DFT results

With ωB97M-V//r²SCAN+rVV10, we obtain for 2,4-dimethyl-1,3-pentadiene adsorbed on hydroxylated α-Al2O3(0001), with 15.3 bridging OH per nm² (adsorbed as the whole molecule, 0.73 per square nanometre) (remark: not checked against measurements) an energy of adsorption, negative when adsorption is favorable of -0.77 eV.
Calculations on gaseous AlBrI2 (name: bromodiiodoaluminium) with binary-encounter-Bethe (BEB) theory on Hartree-Fock orbitals with an ωB97M-V threshold (remark: not checked against measurements) yield a total EI cross section (10 eV) of 0.0303 Å², a total EI cross section (12 eV) of 1.07 Å², a total EI cross section (15 eV) of 4.22 Å², a total EI cross section (20 eV) of 8.78 Å², a total EI cross section (30 eV) of 13.7 Å² and a total EI cross section (50 eV) of 16.5 Å².